At the r2SCAN level, the V_S^0 defect (site 2 of 2) in monoclinic Pb7S3Se4 in C2/m (28-site supercell) shows an avg. 1NN radial relaxation around the defect (+ outward, − inward) of -0.037 Å and a maximum host-atom displacement of 0.164 Å.
At the r2SCAN level, the V_Ca^0 defect (4-fold site) in orthorhombic calcium tantalum nitride Ca3TaN3 in Cmcm (28-site supercell) shows an avg. 1NN radial relaxation around the defect (+ outward, − inward) of 0.203 Å and a maximum host-atom displacement of 0.468 Å.
At the r2SCAN level, a neutral Hg vacancy (site 1 of 2) in Cd3Hg2Te5 in Cm (30-atom cell) shows an avg. 1NN radial relaxation around the defect (+ outward, − inward) of -0.244 Å and a maximum host-atom displacement of 0.258 Å.
According to r2SCAN, a neutral Ga vacancy in AgGaAl5 in P4/mmm (28-atom cell) has an avg. 1NN radial relaxation around the defect (+ outward, − inward) of -0.042 Å and a maximum host-atom displacement of 0.092 Å.
According to PBEsol, the V_O^0 defect (site 1 of 3) in orthorhombic barium strontium aluminum oxide BaSrAl4O8 in Imm2 (28-site supercell) has an avg. 1NN radial relaxation around the defect (+ outward, − inward) of -0.129 Å and a maximum host-atom displacement of 0.225 Å.
At the r2SCAN level, a neutral O vacancy in La5B2N4O2 in P-1 (26-atom cell) shows an avg. 1NN radial relaxation around the defect (+ outward, − inward) of 0.052 Å and a maximum host-atom displacement of 0.084 Å.
According to r2SCAN, a neutral S-on-Al antisite in RbAlS2 in Ama2 (48-atom cell) has an avg. 1NN radial relaxation around the defect (+ outward, − inward) of 0.065 Å and a maximum host-atom displacement of 1.381 Å.
According to PBEsol, the Te_Sn^0 defect in monoclinic SnGeSeTe in Pm (32-site supercell) has an avg. 1NN radial relaxation around the defect (+ outward, − inward) of 0.052 Å and a maximum host-atom displacement of 0.171 Å.